Calculated properties

HfTi3O8 (space group Pmmm), under uniaxial strain of +0.8% in the [010] direction by r²SCAN → strain energy per atom 0.786 meV/atom, σ (uniaxial, tension positive) 3.205 GPa